Computed values

At the DFT (r2SCAN) level, a Ga atom (neighbours O at 1.80, 1.81 and 1.86 Å; H at 1.61 Å; nearest metal Ga at 3.04 Å; 1.61 Å from the defect) at an O vacancy holding one H (charge +1; as H on metal; the missing O was bonded to 3 Ga; nearest metals Ga at 1.7 Å, Ga at 2.1 Å, Ga at 3.0 Å, Ga at 3.0 Å and Zn at 3.1 Å) in a-GaZnO (Ga:Zn = 2:1) (remark: not checked against measurements; a learned potential made the glass; without the cell's charged background, about 0.2 eV higher per unit of positive charge; with the core hole its sign may differ) shows a Ga 1s XPS binding energy shift (initial-state approximation) referenced to the mean of all Ga sites in the defect-free film of 0.35 eV and a Ga 1s binding energy shift in the initial-state approximation, relative to the same atom without the defect of 0.19 eV.

According to binary-encounter-Bethe (BEB) theory on G0W0 levels//ωB97X-D3(BJ), gaseous ZrCl4(C2H4) (name: tetrachloro(ethylene)zirconium) (remark: not checked against measurements) has an electron-impact total ionization cross section (TICS) at 12 eV of 0.205 Å², an electron-impact total ionization cross section (TICS) at 15 eV of 3.13 Å², an electron-impact total ionization cross section (TICS) at 20 eV of 8.82 Å², an electron-impact total ionization cross section (TICS) at 30 eV of 16.3 Å², an electron-impact total ionization cross section (TICS) at 50 eV of 22.1 Å² and an electron-impact total ionization cross section (TICS) at 70 eV of 23.1 Å².

According to r2SCAN+rVV10, the reaction LaCl3(py)* + 3 H* (on O) → La vacancy holding 3 H + LaCl3(py)(g) (py = pyridine) at a top La atom (originally bonded to 6 O) on clean h-La2O3(0001) (1.20 nm^2 surface supercell) (remark: not checked against measurements; a state may be metastable) has an energy to desorb the etch product of 4.53 eV.

According to DFT (r2SCAN), an O atom (bonded to 3 Ga; 3.25 Å from the defect) at an O vacancy (charge 0; the missing O was bonded to 1 In and 2 Ga; nearest metals Ga at 1.4 Å, In at 2.0 Å, Ga at 2.7 Å, Ga at 2.9 Å and Ga at 3.3 Å) in a-InGaO (In:Ga = 1:5) (remark: such values missed their lab check; a learned potential made the glass) has a ¹⁷O quadrupolar coupling constant C_Q of 6.00 MHz and an EFG tensor asymmetry of 0.19.

At the r2SCAN ΔSCF on HSE06 geometries level, a Hf atom (bonded to 7 O at 2.07 to 2.25 Å; 5.8 Å from the defect's centre; 3.7 Å into the orthorhombic Hf0.5Zr0.5O2 from the interface) at interstitial H (charge +1; 3.9 Å into the orthorhombic Hf0.5Zr0.5O2 from the interface) in a stack of o-phase Hf0.5Zr0.5O2(100) on an amorphous SiO2 layer (remark: atoms' shifts narrowly missed their lab check; one small model of the interface; the alloy is an ordered stand-in; the frozen core made Hf's shifts 21% too large in test molecules) shows a Hf 4f core-level shift from the average line within undefected orthorhombic-phase Hf0.5Zr0.5O2 of 0.11 eV.

At the RPBE//r2SCAN+rVV10 level, the etch step (*GeH)(*Si)2Si(OH) + HBr(g) → (*GeH)(*Si)2SiBr + H2O(g) (HBr replacing OH) on (100)-oriented Si0.5Ge0.5 with every surface dimer passivated as Si–OH and Ge–H, on alternate sides of the dimer row (reactant geometry at Si: r(Si–O) = 1.66, r(Si–Si) = 2.35 and 2.36, r(Si–Ge) = 2.47 Å, scissile bond 1.66 Å, A_cell = 1.22 nm²) (remark: not checked against measurements; one random arrangement of the alloy) shows a reactant adsorption energy (negative if bound) of -0.09 eV, a net energy change from isolated reactants to isolated products of -0.28 eV, a final-state energy relative to the separated reactants (products still adsorbed) of -0.16 eV and a desorption energy of the gas-phase product of -0.12 eV.

At the r2SCAN ΔSCF level, the metal atom (of those within 4 Å) whose 1s level changes most at interstitial H (charge +1) in amorphous In-Ga-Zn oxide (In:Ga:Zn = 2:1:1) (remark: not checked against measurements; a learned potential made the glass; without the cell's charged background, about 0.2 eV higher per unit of positive charge; some sites include a lasting rearrangement of the glass) shows an In 3d core-level shift (CLS) averaged over the 11 sites with 5 O as bonded neighbours and referenced to the mean In binding energy in the defect-free film of 0.22 eV.

At the TASK on r2SCAN+rVV10 geometries level, 2H-MoSe2 (space group P63/mmc) with Ge replacing 2.08% of the Se atoms (6.7×10²⁰ cm⁻³) (bulk layered host at its undoped r2SCAN+rVV10 lattice constants, regularly spaced neutral dopants, without spin-orbit effects) (remark: not checked against measurements) shows a ratio of doped to undoped valence-band velocity, folding-corrected, at the level for one hole per dopant of 0.78, a spectral weight retained by the unfolded valence band at the level one hole per dopant would reach of 68 %, a share of the band on Ge in the valence band at the level that one hole per dopant would reach of 2.3 % and a fraction of undoped valence-band states on the atom that the dopant replaces, at E_F for one hole per dopant of 0.5 %.